Simulation summary

Calculations on BeCd5Te6 (space group P3m1) (-2.4% biaxial strain in the (11-20) plane) with HSE06 yield a calculated VBM–CBM gap of 1.8 eV.
With PBEsol, we obtain for cubic perovskite SmNiO3 (started as P4/mmm) (remark: doubtful: the cell's symmetry or starting geometry may have kept it from a lower structure) an a of 3.729 angstrom.
Calculations on Co4PdCu (space group P-6) (+1.6% uniaxial strain along [11-20], other dimensions held) with TM yield a density of states N(E) averaged over approximately E_F ± 0.2 eV of 0.855 states/eV per atom, a spin polarization P close to the Fermi level of -66.83 % and a maximum spin magnetic moment on a single atom of 1.834 μB.
With r2SCAN, we obtain for CuZrPO5 (space group C2/c) (remark: doubtful) a m_e* of 1.49 m_e.
Calculations on Ba2MgS2Br2 (space group I4/mmm) (+3.6% biaxial strain in the (001) plane, other dimensions held) with LDA yield a calculated VBM–CBM gap of 2.5 eV.
Calculations on ZrCu4Cd (space group F-43m) with HSE06 yield a Voigt-Reuss-Hill Poisson ratio ν_VRH of 0.283, a v_L (polycrystal) of 4.908 km/s, a polycrystalline transverse sound velocity of 2.698 km/s and a Debye temperature Θ_D from the average sound velocity of 366.1 K.
With r2SCAN, we obtain for In7PAs4Sb2 (space group R3m) (remark: doubtful: it includes the strain energy of another functional's geometry) a ΔH_f of -0.3 eV/atom.
With PBEsol, we obtain for MoPt4 (space group I4/m) a density of states N(E) averaged over approximately E_F ± 0.2 eV of 0.906 states/eV per atom.
With PBEsol, we obtain for Ru2Ni (space group C2/m) a cell volume per atom of 12 Å³/atom.
When unstrained SiC (3C, F-43m) is measured, the smallest direct gap is 6.0 eV (298 K). With EV93, we obtain for SiC (space group P3m1) (+2% uniaxial strain along [1-100], other dimensions held) a calculated E_g^dir of 2.956 eV.
With HSE06+BSE, we obtain for Mg2AlBiO6 (space group R3) (+1.6% biaxial strain in the (0001) plane) an exciton binding energy (lowest direct state) of 0.534 eV, a lowest bright exciton energy of 2.743 eV and a RI at 589 nm (incl. excitons) of 2.248.
With PBEsol, we obtain for HfTi2SiC4 (space group P3m1) a m_e* of 0.61 m_e.
Calculations on BeZn4Se5 (space group I-4) (on the lattice of BeCd4Se5) with r2SCAN yield a reciprocal of the direction-averaged inverse hole effective mass of 0.288 m_e.
Calculations on Ru4NiAl3 (space group P4/mmm) with PBEsol yield a ΔH_f of -0.4 eV/atom.
With LDA, we obtain for GePSe (space group C2/m) a cell volume per atom of 22 Å³/atom.
With B3LYP, we obtain for CaOF (space group C2/m) a calculated E_g^dir of 6.589 eV.